Calculated properties

Crystal; Symmetry; Functional; Net moment [μB per atom]
triclinic H5 K2 N1; P-1; PBE; 0.00
tetragonal O4 Pb1 Pd2; I4_1/a; PBE; 0.00